Calculations on Ti9Pt2C8 (R-3m) with r²SCAN yield a bulk modulus of 242 GPa.